Computed values

Sr2Mg3Ga [R-3m] was studied in r2SCAN, where its reflectance (λ = 450 nm) equals 53 %, its reflectance (λ = 550 nm) equals 69 %, its reflectance (λ = 633 nm) equals 72 % and its reflectance (λ = 650 nm) equals 71 %.
Within r²SCAN+rVV10, GaZr4Se8 [R-3m] is found to have a reflectance (λ = 450 nm) of 34 %, a reflectance (λ = 550 nm) of 45 %, a reflectance (λ = 633 nm) of 37 % and a reflectance (λ = 650 nm) of 36 %.
Within r2SCAN, Sr5Ni2Zn5 [C2/m] is found to have a reflectance (λ = 450 nm) of 57 %, a reflectance (λ = 550 nm) of 57 %, a reflectance (λ = 633 nm) of 59 % and a reflectance (λ = 650 nm) of 59 %.
CoNiRhPt [I-4m2] was studied in r2SCAN, where its reflectance (λ = 450 nm) equals 67 %, its reflectance (λ = 550 nm) equals 69 %, its reflectance (λ = 633 nm) equals 72 % and its reflectance (λ = 650 nm) equals 71 %.
Within r2SCAN, CoIrGaAl [F-43m] is found to have a reflectance (λ = 450 nm) of 45 %, a reflectance (λ = 550 nm) of 51 %, a reflectance (λ = 633 nm) of 58 % and a reflectance (λ = 650 nm) of 58 %.
Within r2SCAN, TiMn5Al4 [P4/mmm] is found to have a reflectance (λ = 450 nm) of 46 %, a reflectance (λ = 550 nm) of 50 %, a reflectance (λ = 633 nm) of 52 % and a reflectance (λ = 650 nm) of 51 %.
Within r2SCAN, Nb3V8Mo [P3m1] is found to have a reflectance (λ = 450 nm) of 61 %, a reflectance (λ = 550 nm) of 64 %, a reflectance (λ = 633 nm) of 63 % and a reflectance (λ = 650 nm) of 63 %.
Y3Al3Sn2 [Cmcm] was studied in r2SCAN, where its reflectance (λ = 450 nm) equals 51 %, its reflectance (λ = 550 nm) equals 50 %, its reflectance (λ = 633 nm) equals 52 % and its reflectance (λ = 650 nm) equals 52 %.
Within r2SCAN, Mg3Ti2TaN6 [C2/m] is found to have a reflectance (λ = 450 nm) of 37 %, a reflectance (λ = 550 nm) of 28 %, a reflectance (λ = 633 nm) of 22 % and a reflectance (λ = 650 nm) of 20 %.
MgZn11Al [C2/m] was studied in r2SCAN, where its reflectance (λ = 450 nm) equals 82 %, its reflectance (λ = 550 nm) equals 81 %, its reflectance (λ = 633 nm) equals 81 % and its reflectance (λ = 650 nm) equals 81 %.
Mg3Ag3Ga8 [Immm] was studied in r2SCAN, where its reflectance (λ = 450 nm) equals 72 %, its reflectance (λ = 550 nm) equals 73 %, its reflectance (λ = 633 nm) equals 71 % and its reflectance (λ = 650 nm) equals 70 %.
Ba2Pt6GaSi [R-3m] was studied in r2SCAN, where its reflectance (λ = 450 nm) equals 52 %, its reflectance (λ = 550 nm) equals 49 %, its reflectance (λ = 633 nm) equals 51 % and its reflectance (λ = 650 nm) equals 51 %.